crystal, space group, case, theory, result
Cs2HfO3, Cmce, -, r²SCAN, bulk modulus 27 GPa
Re₂TiW, R3̄m, (112̄0) surface, GGA-PBEsol, surface energy 3.45 J/m2
NbO₄Ti, P2₁, -, r2SCAN+U, formation energy -3.09 eV/atom
LaSSn, P4/nmm, (110) surface, r2SCAN+rVV10, work function 3.17 eV
Ac₂CrO₆, C2/c, -, r2SCAN+U, shear modulus 35 GPa; Young's modulus 95 GPa
Cl₅KMoO, C2/m, (110) surface, r2SCAN+rVV10, surface energy 0.12 J/m2
FKO₁₀V₄, Cmc2₁, (111) surface, r²SCAN, surface energy 0.26 J/m2
As₂SeTe₂, P2₁/c, -, r2SCAN+rVV10, formation energy -0.04 eV/atom